{"compound": "CuAu-I ordered In₀.₅Ga₀.₅As", "space_group": "P4̄m2", "system": "antisite indium on the arsenic sublattice, In and Ga in alternate (001) planes (the real alloy is mostly random), charge +2, atom: As with 2 Ga at 2.50 to 2.51 Å and 2 In at 2.62 to 2.69 Å, 4.1 Å from the defect", "method": "PBEsol ΔSCF on r2SCAN geometries", "remark": "such values missed their lab check; the ground state's spin is unsure; one k-point can split like atoms by about 0.3 eV", "ΔBE(As 3d) vs. defect-free bulk [eV]": 0.47}
{"compound": "pseudomorphic Al0.25Ga0.75As on GaAs(001)", "system": "As atom (bonded to 1 Al at 2.42 Å and 3 Ga at 2.45 to 2.49 Å; 4.1 Å from the defect's centre; 4.9 Å into the Al0.25Ga0.75As from the interface) at Ga on As's site (charge -2; 5.0 Å into the Al0.25Ga0.75As from the interface) in a stack", "method": "r2SCAN ΔSCF on HSE06 geometries", "remark": "atoms' shifts narrowly missed their lab check; one small model of the interface; the alloy is an ordered stand-in", "change in the same atom's As 3d binding energy on introducing the defect [eV]": -0.60}
{"compound": "GaAs", "system": "iridium atom occupying a gallium lattice site, charge +2, atom: As with 1 Ir at 2.37 Å and 3 Ga at 2.52 Å, 2.4 Å from the defect", "method": "PBEsol ΔSCF on r2SCAN geometries", "remark": "such values missed their lab check; one k-point can split like atoms by about 0.3 eV; less sure, as charge may have moved towards the hole", "ΔBE(As 3d) vs. defect-free bulk [eV]": 0.62}
{"compound": "Al₂O₃ film on the In₀.₅Ga₀.₅As(110) substrate", "system": "As atom (bonded to 2 Ga at 2.52 to 2.56 Å, 1 As at 2.57 Å and 1 In at 2.78 Å; 1.8 Å from the defect's centre; 1.4 Å into the In0.5Ga0.5As from the interface) at an As dangling bond (backed by two Ga and one In) with added F (charge 0; 0.3 Å into the amorphous Al2O3 from the interface) in a stack", "method": "PBEsol ΔSCF on HSE06 geometries", "remark": "atoms' shifts narrowly missed their lab check; one small model of the interface; the alloy is an ordered stand-in; the passivant doesn't stay bonded at the defect; the defect has rebonded away from its first site", "As 3d binding energy minus its average over interior sites of the In₀.₅Ga₀.₅As without the defect [eV]": 0.25, "As 3d ΔBE (initial-state part, ref. mean BE inside In₀.₅Ga₀.₅As without the defect) [eV]": 0.45, "final-state shift ΔE_fin(As 3d) relative to the defect-free In₀.₅Ga₀.₅As interior mean [eV]": -0.20}
{"compound": "wurtzite GaN", "space_group": "P63mc", "system": "As on N's site next to Li on Ga's site, charge 0, atom: As with 3 Ga at 2.34 to 2.35 Å, 1 Li at 2.39 Å and 3 N at 2.82 to 2.89 Å, part of the defect", "method": "PBEsol ΔSCF on r2SCAN geometries", "remark": "such values missed their lab check; HSE06 may give another structure; less sure, as charge may have moved towards the hole", "ΔE_B(As 3d) relative to As_Ga (q = +2) [eV]": -4.05}
{"compound": "Al2O3 on As-terminated GaAs(001)", "system": "As atom (bonded to 1 Al at 2.41 Å, 2 Ga at 2.51 to 2.52 Å and 1 As at 2.51 Å; 2.5 Å from the defect's centre; 1.1 Å into the GaAs from the interface) at an As dangling bond (backed by two Ga) (charge +1; 0.8 Å into the GaAs from the interface) in a stack", "method": "HSE06 ΔSCF", "remark": "atoms' shifts narrowly missed their lab check; one small model of the interface", "change in the same atom's As 3d binding energy on introducing the defect [eV]": 1.47}